DFT results

Crystal  Space group  Case  Functional  Remark  Result
unfunctionalized (10-10) face of ZnO in the wurtzite structure  -  surface Zn atom (bonded to 3 O, and to I of the adsorbate; 0.1 Å below the adsorbate-free surface's top heavy atom; one of 2 alike) beside reacted SiH2I2 (split into H2ISi (on O and Zn) and I (on Zn)), adsorbed at an areal density of 0.75/nm²  HSE06 ΔSCF on r2SCAN+rVV10 geometries  its lab check passed, but had no case like this; other products may be lower  Zn 2p3/2 CLS relative to the substrate component 0.76 eV
amorphous In-Ga-O with In:Ga = 2:1  -  Ga atom (bonded to 4 O at 1.80 to 1.89 Å) (the higher in coupling of 2 such), no defects, quench #6  HSE06 on r2SCAN geometries  such values missed their lab check; a learned potential made the glass  C_Q (e²qQ/h) of ⁷¹Ga 22.1 MHz
beta-Si3N4  P63/m  Mg on Si's site next to P on Si's site, charge +1, spin 1, about C1 symmetry, nucleus: P with 4 N at 1.57 to 1.69 Å, part of the defect, 3.58 Å from the atom with the most spin  PBEsol on HSE06 geometries  the isotropic part lacks core polarization; in a test radical the isotropic part was over 25% off the all-electron value  isotropic component of the phosphorus-31 hyperfine tensor -2.62 MHz; ³¹P anisotropic hyperfine coupling constant b (A∥ = a + 2b) 0.38 MHz
orthorhombic antipolar HfO2 (space group No. 61, Pbca) containing strontium on 6.25% and niobium on 12.5% of its cation sites  -  zero pressure, one Hf26Nb4Sr2O64 SQS  r2SCAN+rVV10  not checked against measurements  shortest pseudocubic lattice parameter 5.008 Å; intermediate-length cell edge in the pseudocubic setting 5.069 Å; long-axis lattice parameter of the pseudocubic cell 5.238 Å